With LDA + Kubo-Greenwood on PBEsol geometries, we obtain for randomly distributed substitutional Ru on Cu sites in CuAl2 (copper dialuminide) (space group I4/mcm, tetragonal) (11.9 per 100 lattice sites, or 36% of the Cu sites, atoms at rest, averaged over directions) a residual resistivity of 54.6 μΩ cm and a residual resistivity per defect concentration of 4.6 μΩ cm per % of sites. With LDA + Kubo-Greenwood on PBEsol geometries, we obtain for randomly placed C atoms on Mo sites in Mo3Si (space group Pm-3n) (6.2 per 100 lattice sites, or 8% of the Mo sites, atoms at rest, averaged over directions) (remark: many defects may have changed form on relaxing) a residual resistivity of 89.6 μΩ cm and a residual resistivity per defect concentration of 14 μΩ cm per % of sites. Calculations on randomly placed Ga atoms on Ta sites in Ta (space group Im-3m) (3.0 per 100 lattice sites, atoms at rest, averaged over directions) with r2SCAN + Kubo-Greenwood on PBEsol geometries yield a residual resistivity of 16.5 μΩ cm and a residual resistivity per defect concentration of 5.5 μΩ cm per % of sites. With r2SCAN + Kubo-Greenwood on PBEsol geometries, we obtain for randomly distributed substitutional Sn on Si sites in NiSi (nickel monosilicide) (space group Pnma, orthorhombic) (3.1 per 100 lattice sites, or 6% of the Si sites, atoms at rest, averaged over directions) (remark: the extrapolation to zero broadening is over 20% unsure) a residual resistivity of 7.5 μΩ cm and a residual resistivity per defect concentration of 2.4 μΩ cm per % of sites. With r2SCAN + Kubo-Greenwood on PBEsol geometries, we obtain for randomly distributed substitutional Zr on Mo sites in Mo (molybdenum) (space group Im-3m, cubic) (3.0 per 100 lattice sites, atoms at rest, averaged over directions) a residual resistivity of 4.1 μΩ cm and a residual resistivity per defect concentration of 1.4 μΩ cm per % of sites. With PBEsol + Kubo-Greenwood, we obtain for randomly distributed substitutional Ag on Rh sites in Rh (elemental rhodium) (space group Fm-3m, cubic) (12.0 per 100 lattice sites, atoms at rest, averaged over directions) a residual resistivity of 25.1 μΩ cm and a residual resistivity per defect concentration of 2.1 μΩ cm per % of sites.